DFT results

An indium-on-aluminum substitution in corundum (Al2O3) (charge -1, spin 1/2, about C3 symmetry, nucleus: O with 3 Al at 1.80 to 1.90 Å and 1 In at 2.10 Å, 2.1 Å from the atom with the most spin, mean of 3 alike) was studied in DD-PBE0 on HSE06 geometries (remark: this charge is never the stable one; the sign means little, as η is near 1), where its ¹⁷O nuclear quadrupole coupling e²Qq/h equals 2.20 MHz.

Within r2SCAN meta-GGA, a Zn atom (bonded to 4 O at 1.92 to 2.15 Å) in amorphous In-Ga-Zn-O (In:Ga:Zn = 1:3:2) (melt-quench model no. 1, without defects) (remark: such values missed their lab check; a learned potential made the glass) is found to have an electric quadrupole interaction constant C_Q(⁶⁷Zn) of 22.1 MHz and a quadrupolar asymmetry of 0.33.

Within optB88-vdW//r²SCAN+rVV10, the reaction Ru(EtCp)(NC4H4) → C11H12NRu* + H* (by C-H scission; Ru(EtCp)(NC4H4) = (ethylcyclopentadienyl)(pyrrolyl)ruthenium) on clean (001) surface of C54-TiSi2 (in-plane cell area 1.57 nm²) (remark: r2SCAN+rVV10 missed its lab check on barriers; its electronic state is in doubt; the slab has a lower form) is found to have a TS energy relative to separated reactants of -3.32 eV.

the gas-phase dissociative electron attachment e⁻ + SiMe3(nPr) → SiMe2(nPr)⁻ + CH3 was studied in CCSD(T)//ωB97X-D3(BJ) (remark: not checked against measurements), where its thermodynamic energy threshold E_thr at 0 K equals 2.94 eV.

Cleavage through a sheet of interstitial Cu in the (111) plane of Si in Fd-3m (1.95 Cu per nm² or 1 per 4 primitive cells of the plane, neutral cell, cut between atomic planes 2.36 Å apart) was studied in HSE06 on r²SCAN geometries (remark: not checked against measurements; may depend on the slab's thickness; less certain, as the guest may lift the face's reconstruction), where its change in relaxed cleavage energy per copper atom (energy of segregation from the crystal to the cleaved surface, negative means embrittlement) equals -1.24 eV, its relative change in relaxed work of separation with respect to the pure crystal equals -12.6 % and its relaxed work of separation W_sep (both surfaces combined) equals 2.67 J/m2.

A Zn atom (bonded to 4 O at 1.91 to 2.05 Å) (the higher in coupling of 2 such) in amorphous In-Ga-Zn-O (In:Ga:Zn = 1:3:6) (melt-quench model no. 4, without defects) was studied in r2SCAN meta-GGA (remark: such values missed their lab check; a learned potential made the glass), where its electric quadrupole interaction constant C_Q(⁶⁷Zn) equals 34.1 MHz and its quadrupolar asymmetry equals 0.18.

A native gallium interstitial in zinc-blende GaP in F-43m (lowest formation energy configuration for each q) was studied in r2SCAN meta-GGA (remark: not checked against measurements), where its diagonal component of the isotropic elastic dipole tensor, P11 = P22 = P33 (charge state +1, EF at VBM, positive for lattice expansion) equals 10.5 eV.

the hcp Ru(0001) / 12 atomic planes of O-terminated rutile RuO2(100) / hcp Ru(0001) junction (bottom-to-top order, commensurate at 12:5:12 surface unit cells, ≤3% strain, close-packed directions aligned) was studied in r2SCAN meta-GGA (remark: an idealized interface; a layer is distorted or partly rebuilt; a lower structure may exist), where its net Bader charge per unit area of the lower Ru equals 3.5 e/nm², its σ_Bader(RuO2) equals -7.2 e/nm² and its Bader charge per area on the upper Ru (positive = electron loss) equals 3.7 e/nm².